crystal  system  method  remark  result
gas-phase dissociative ionization e⁻ + GeCl3(OiPr) → GeCl3 + OiPr⁺ (rearranged) + 2 e⁻  -  PBE0-D3(BJ)//ωB97X-D3(BJ)  not checked against measurements  thermodynamic threshold energy at 0 K 9.16 eV
WS$_{2}$ (2H polytype, P63/mmc) containing 5.7×10²⁰ As atoms per cm³ on 1.56% of its S lattice sites  bulk layered host at its undoped r2SCAN+rVV10 lattice constants, regularly spaced neutral dopants, without spin-orbit effects  r2SCAN on r2SCAN+rVV10 geometries  not checked against measurements  distance of the Fermi level below the top of the valence band when as many holes are added to the undoped host's rigid bands 0.357 eV; rigid-band DOS at E$_{F}$ of the host at the same p-type carrier concentration 2.6e+21 per eV per cm³
thermal atomic layer deposition of TiAl on the Al-terminated (110) surface of γ-TiAl by sequential exposure to Ti(CH$_{3}$)Cl$_{3}$ and Al(CH$_{3}$)$_{3}$  doses: 10 Pa for 2 s then 100 Pa for 10 s, with 5 s purges  a mean-field microkinetic model on rev-vdW-DF2 (worse than guessing on published processes)  this model missed its lab check; growth from the precursor alone may be false; the model has no sink for the precursor's carbon, so any that stays limits growth; saturation is unsure, as dense layers rebuild the surface; no growth of TiAl, with solid C favoured; that may be false, as this functional puts deposition too far uphill; the precursor alone deposits more if its residues can form a compound; not yet steady  net number of Al atoms deposited per unit area per cycle at 400 °C 0.00 atoms/nm²; net number of Ti atoms deposited per unit area per cycle at 400 °C 0.00 atoms/nm²
clean (110) surface of tungsten  bis(ethylbenzene)molybdenum adsorbed on a full inhibitor layer of acetylacetone (enol) (bound by Hacac → C5H7O2* + ½ H2; 2.7 per nm²), A = 1.48 nm² per cell  transition-state theory on r2SCAN+rVV10  not checked against measurements; with estimated vibrations  E$_{a}$(molecular desorption, 250 °C) in the Arrhenius rate law 0.65 eV; log₁₀ of the Arrhenius prefactor for desorption of the intact molecule, in s⁻¹, at 250 °C 18.4; log10 of the rate coefficient for molecular desorption in s⁻¹ at 150 °C 10.7; log10 of the rate coefficient for molecular desorption in s⁻¹ at 250 °C 12.2
gas-phase ion-pair formation e⁻ + ZrCl3(NHMe) → ZrCl3⁻ + NHMe⁺ (rearranged) + e⁻  -  CCSD(T)//ωB97X-D3(BJ)  not checked against measurements; a ground state's spin is unsure  thermodynamic threshold energy at 0 K 8.61 eV
methylated amorphous SiO2 (a model of SiOCH), with 2.8 Si-CH3 and 1.4 OH per nm²  reaction O-[C4H12NSi]* + Ta(NMe2)5 → O-Ta(NMe2)4* + [C4H12NSi]NMe2 (Ta(NMe2)5 = pentakis(dimethylamido)tantalum) at a full inhibitor layer of bis(dimethylamino)dimethylsilane (bound by SiMe2(NMe2)2 + H* → SiC4H12N* + C2H7N; 0.7 per nm²), 1.45 nm² cell  HSE06-D3(BJ)//r2SCAN+rVV10  not checked against measurements; a higher saddle may lie on the way; from a constrained structure, not a true saddle; one patch of a glass that a learned potential made; the slab may have a lower form  ΔE‡ relative to the separated reactants 2.39 eV; activation barrier relative to the adsorbed state 3.23 eV
bond-breaking step that turns adsorbed SiF$_{2}$I$_{2}$ into adsorbed SiF$_{2}$I plus iodine adatom on Co/Si-terminated CoSi(100)  -  optB88-vdW//rev-vdW-DF2  not checked against measurements  ΔE of reaction with adsorbates at infinite separation -1.53 eV
aluminum nitride (AlN)  O$_{N}$-Va$_{Al}$ pair, charge +1, spin 3/2, about Cs symmetry, nucleus: N with 3 Al at 1.88 to 1.90 Å, with the most spin, mean of 3 alike  r2SCAN on HSE06 geometries  a state with opposed spins is lower; the ground state is unsure  ¹⁴N nuclear quadrupole coupling constant 5.59 MHz; spin density integrated over the atom's Voronoi cell 0.832 electrons
MoSe$_{2}$ monolayer supported on a polar α-In$_{2}$Se$_{3}$-like Ga$_{2}$Se$_{3}$ monolayer  cells: 2×2 on √3×√3, twist: 30°, polar layer: strained to match, dipole toward MoSe$_{2}$, fourfold side at the interface  r2SCAN+rVV10  not checked against measurements  valence band offset (MoSe$_{2}$ VBM minus polar-layer VBM) -0.329 eV; valence-band maximum (VBM) energy of MoSe$_{2}$ aligned to the vacuum beneath the polar layer -6.773 eV; lowest conduction-band energy of MoSe$_{2}$ referred to the vacuum on the polar-layer side of the heterostructure -5.189 eV
SiBr adsorbed on the (110) facet of Mo$_{3}$Si with Si as the terminating layer  -  rev-vdW-DF2  this method missed its lab check  ΔE$_{form}$ with SiH$_{4}$, HBr and H$_{2}$ gases as the energy reference -1.57 eV
gaseous NiO2  name: nickel dioxide  CCSD(T)//ωB97X-D3(BJ)  not checked against measurements; a ground state's spin is unsure  IE_v 10.94 eV
O_i defect in amorphous In-Ga-Zn oxide, cation ratio In:Ga:Zn = 2:1:3  at a site where it rests at charge 0 as a peroxide ion, with O bonded to In at 2.16 Å, In at 2.25 Å, In at 2.29 Å, and O bonded to Zn at 2.07 Å, Zn at 2.10 Å  HSE06 (relaxed in HSE06)  a learned potential made the glass; not checked against measurements, and a related check on crystals missed; one site in one model; includes a lasting rearrangement of the glass  (0/2-) thermodynamic transition level above the valence band edge 1.48 eV